DFT results

Crystal	Symmetry	Functional	Result
Ti2NbFe3	P4/mmm	r2SCAN	real permittivity ε′ at 633 nm 2.7; imaginary dielectric function ε2(633 nm) 21
CaPt5Sb2	Immm	r2SCAN	DOS at the Fermi level (SOC included) 0.68 per eV per atom
GaSn2Bi	P4/mmm	r2SCAN+rVV10	unscreened Drude plasma energy 8.12 eV; smallest principal Drude plasma energy ħω_p 7.69 eV; position of the lowest plasmon resonance 13.29 eV; localized surface plasmon resonance quality factor −ε1/ε2 at 633 nm 1.2; absorptance averaged over the solar spectrum in the opaque limit 16 %; visible light transmittance of a 10 nm film 12 %
Sr3Fe2N4	Pnna	r2SCAN	magnetic moment 0.00 μB per atom
C4H8Cl4O2Te	Cmcm	r2SCAN+rVV10	formation energy per atom -0.47 eV atom⁻¹
Sc5Ni2As	I4/mcm	r2SCAN	shortest Ni–Ni bond length 2.54 angstrom; minimum scandium–nickel bond distance d_min 2.66 angstrom; minimum scandium–arsenic bond distance d_min 2.90 angstrom
Br3Cl	P-1	r2SCAN+rVV10	electron effective mass for density of states calculations 3.4 mₑ; Nc at 300 K 1.6e+20 per cm³; energy distance from the lowest conduction band to the next 0.15 eV; hole mass 2.3 mₑ; hole DOS mass mdh 3.5 mₑ; Nv at 300 K 1.7e+20 per cm³
ordered Rb0.5K0.5MgH3	P4/mmm	r2SCAN shifted to the HSE06 gap	static index of refraction (electronic only) 1.80; optical dielectric constant 3.24; refractive index at a wavelength of 589 nm 1.84; birefringence in the long-wavelength limit 0.000; optical anisotropy Δn (589 nm) 0.000; Abbe number (νd) 25
In4Ga	P4/nbm	r2SCAN	unscreened Drude plasma energy 7.21 eV; smallest principal Drude plasma energy ħω_p 7.03 eV; position of the lowest plasmon resonance 11.46 eV; localized surface plasmon resonance quality factor −ε1/ε2 at 633 nm 1.4; absorptance averaged over the solar spectrum in the opaque limit 15 %; visible light transmittance of a 10 nm film 13 %
Ba5AlRh2O11	Pnma	r2SCAN	average Bader charge of Ba 1.59 e; average Bader charge of Al 2.54 e; average Bader charge of Rh 1.65 e; average Bader charge of O -1.25 e
tantalum ditelluride (TaTe2)	C2/m	r2SCAN+rVV10	elastic stiffness C46 3.7 GPa
HoPt2In	P63/mmc	r2SCAN	product of resistivity and electron mean free path along the least favourable axis 16.1 ×10⁻¹⁶ Ω m²
tetragonal CsAgCl2	-	r2SCAN+rVV10	elastic stiffness C11 27.9 GPa; elastic stiffness C12 26.1 GPa; elastic stiffness C13 11.9 GPa; elastic stiffness C33 47.5 GPa; elastic stiffness C44 4.3 GPa; elastic stiffness C66 15.7 GPa
PdSnSb	P21/c	r2SCAN	minimum palladium–tin bond distance d_min 2.68 angstrom; minimum palladium–antimony bond distance d_min 2.70 angstrom
ordered Sc2Te0.5Se0.5	P21/m	HSE06	calculated band-gap energy 0.00 eV
MgIn12Bi7	R-3	r2SCAN+rVV10	mean atomic volume 28.8 Å³ per atom
Sr2GaSnTe5	Cmc21	r2SCAN+rVV10	formation energy per atom -1.05 eV atom⁻¹
Mg3Cd2O4(OH)2	P-3m1	r2SCAN+rVV10	effective mass of electrons 0.38 mₑ
Ga2TeSeS	Cc	r2SCAN+rVV10	conduction-band effective mass at 8° from the normal to the (001) plane 0.21 mₑ; electron effective mass along the b axis 0.25 mₑ; effective electron mass at 8° to the a direction 0.33 mₑ
Cs2BaNp2S7	I4/mmm	r2SCAN+rVV10	electron effective mass for density of states calculations 11 mₑ; Nc at 300 K 9.1e+20 per cm³; spacing of the two lowest conduction bands in the spin channel of the CBM 0.00 eV; hole mass 4.2 mₑ; hole DOS mass mdh 4.9 mₑ; Nv at 300 K 2.7e+20 per cm³
La2Cu3	Cmce	r2SCAN	hyperbolic window width 0.00 eV; mean imaginary part of the interband dielectric function from 800 to 2500 nm 52
Cs3Hg2F9	P-3m1	r2SCAN	formation energy per atom -2.06 eV atom⁻¹
ordered MgHf0.5Zr0.5N2	P2/m	r2SCAN	elastic stiffness C44 148 GPa; elastic stiffness C55 115 GPa; elastic stiffness C66 134 GPa; elastic stiffness C15 31.8 GPa; elastic stiffness C25 -37.9 GPa; elastic stiffness C35 -32.1 GPa
Hf2WNi	P4/mmm	r2SCAN	hyperbolic window width 0.00 eV; mean imaginary part of the interband dielectric function from 800 to 2500 nm 39